We ran ωB97M-V//ωB97X-D3(BJ) on gaseous BF (name: boron monofluoride) and found that its B 2s component of the MO emptied upon vertical ionization is 76 %, its B 2p component of the MO emptied upon vertical ionization is 15 %, its F 2p component of the MO emptied upon vertical ionization is 4 % and its RMS radius of the orbital vacated by vertical ionization is 1.2 Å.
We ran ωB97M-V//ωB97X-D3(BJ) on gaseous BCl (name: boron monochloride) and found that its B 2s component of the MO emptied upon vertical ionization is 62 %, its B 2p component of the MO emptied upon vertical ionization is 22 %, its Cl 3p component of the MO emptied upon vertical ionization is 12 %, its residual weight of the vertically ionized orbital after projecting out the occupied free-atom shells is 5 % and its RMS radius of the orbital vacated by vertical ionization is 1.4 Å.